First-principles data

amorphous 2:3:1 indium-gallium-zinc oxide, Ga atom (neighbours O at 1.82, 1.82, 1.82 and 1.91 Å; nearest metal Zn at 3.04 Å; 2.25 Å from the defect) at an O vacancy (charge +2; the missing O was bonded to 2 In, 1 Ga and 1 Zn; nearest metals In at 2.1 Å, Ga at 2.2 Å, In at 2.3 Å, Zn at 2.6 Å and In at 3.2 Å) by HSE06 ΔSCF on r²SCAN geometries (remark: not checked against measurements; a learned potential made the glass; without the cell's charged background, about 0.2 eV higher per unit of positive charge) → core-level Ga 2p binding-energy shift (relative to its element's mean in the defect-free film) 0.12 eV
amorphous 3:2:1 indium-gallium-zinc oxide, Ga atom (neighbours O at 1.85, 1.91, 2.04 and 2.09 Å; H at 1.62 Å; nearest metal In at 3.07 Å; 1.62 Å from the defect) at an O vacancy holding one H (charge -1; as H on metal; the missing O was bonded to 2 In and 1 Ga; nearest metals Ga at 1.9 Å, In at 2.3 Å, In at 2.3 Å, In at 3.3 Å and In at 3.5 Å) by LAK ΔSCF on r²SCAN geometries (remark: not checked against measurements; a learned potential made the glass; it may ionize in a larger cell; metals trap two of the electrons, and in HSE06 such forms are almost never as stable as charge +1; without the cell's charged background, about 0.2 eV higher per unit of positive charge) → core-level Ga 2p binding-energy shift (relative to its element's mean in the defect-free film) -0.20 eV
amorphous 1:3:2 indium-gallium-zinc oxide, Ga atom (neighbours O at 1.78, 1.82, 1.87 and 1.95 Å; nearest metal Ga at 2.75 Å; 2.37 Å from the defect) at an O vacancy (charge +2; the missing O was bonded to 1 In and 2 Ga; nearest metals Ga at 2.4 Å, In at 2.5 Å, Ga at 2.5 Å, Zn at 2.9 Å and Zn at 3.3 Å) by r²SCAN ΔSCF (remark: not checked against measurements; a learned potential made the glass; without the cell's charged background, about 0.2 eV higher per unit of positive charge) → core-level Ga 2p binding-energy shift (relative to its element's mean in the defect-free film) 0.44 eV
amorphous In-Ga oxide (In:Ga = 1:1), Ga atom (neighbours O at 1.82, 1.83 and 1.84 Å; H at 1.64 Å; nearest metal In at 2.97 Å; 1.64 Å from the defect) at an O vacancy holding one H (charge -1; as H on metal; the missing O was bonded to 1 In and 3 Ga; nearest metals In at 1.5 Å, Ga at 1.7 Å, Ga at 2.1 Å, Ga at 2.7 Å and Ga at 3.0 Å) by r²SCAN ΔSCF (remark: not checked against measurements; a learned potential made the glass; metals trap two of the electrons, and in HSE06 such forms are almost never as stable as charge +1; includes a lasting rearrangement of the glass; without the cell's charged background, about 0.2 eV higher per unit of positive charge) → core-level Ga 2p binding-energy shift (relative to its element's mean in the defect-free film) -0.16 eV
wurtzite GaN, W at an interstitial site, charge 0, atom: Ga with 3 N at 1.90 to 2.43 Å and 1 W at 2.31 Å, 2.3 Å from the defect by HSE06 ΔSCF on r²SCAN geometries (remark: such values missed their lab check, which had only other elements; metastable, as the same atoms form a lower defect) → core-level Ga 2p binding-energy shift (relative to the perfect crystal) -0.49 eV
a-Ga-Zn-O (cation ratio Ga:Zn = 1:2), Ga atom (neighbours O at 1.85, 1.87 and 1.88 Å; H at 1.64 Å; nearest metal Zn at 2.96 Å; 1.64 Å from the defect) at an O vacancy holding one H (charge +1; as H on metal; the missing O was bonded to 1 Ga and 3 Zn; nearest metals Ga at 1.8 Å, Zn at 2.0 Å, Zn at 2.3 Å, Zn at 3.1 Å and Ga at 3.4 Å) by HSE06 ΔSCF on r²SCAN geometries (remark: not checked against measurements; a learned potential made the glass; includes a lasting rearrangement of the glass; without the cell's charged background, about 0.2 eV higher per unit of positive charge) → core-level Ga 2p binding-energy shift (relative to its element's mean in the defect-free film) 0.61 eV
zinc blende AsGa, Mg substitutional on Ga complexed with an As vacancy, charge 0, atom: Ga with 3 As at 2.53 to 2.54 Å and 1 Mg at 3.15 Å, 2.0 Å from the defect by HSE06 ΔSCF on r²SCAN geometries (remark: such values missed their lab check, which had only other elements; one k-point can split like atoms by about 0.3 eV) → core-level Ga 2p binding-energy shift (relative to the perfect crystal) -0.24 eV
a-Ga-Zn-O (cation ratio Ga:Zn = 2:1), Ga atom (with a share of the trapped electrons; neighbours O at 1.87, 1.89 and 1.94 Å; nearest metal Ga at 2.43 Å; 1.31 Å from the defect) at an O vacancy (charge 0; the missing O was bonded to 3 Ga; nearest metals Ga at 1.3 Å, Ga at 1.8 Å, Ga at 2.9 Å, Zn at 3.4 Å and Ga at 3.5 Å) by LAK ΔSCF on r²SCAN geometries (remark: not checked against measurements; a learned potential made the glass; includes a lasting rearrangement of the glass) → core-level Ga 2p binding-energy shift (relative to its element's mean in the defect-free film) -0.60 eV
pseudomorphic Al0.25Ga0.75N on GaN(0001), Ga atom (bonded to 3 N at 1.89 to 1.90 Å; 2.1 Å from the defect's centre; 0.9 Å into the GaN from the interface at the Ga face (0001) of GaN) at an N vacancy with added H (charge +2; 1.4 Å into the GaN from the interface at the Ga face (0001) of GaN) in a stack by r²SCAN ΔSCF on HSE06 geometries (remark: atoms' shifts narrowly missed their lab check; one small model of the interface; the alloy is an ordered stand-in; the passivant doesn't stay bonded at the defect) → core-level Ga 2p binding-energy shift (relative to the same atom without the defect) 1.32 eV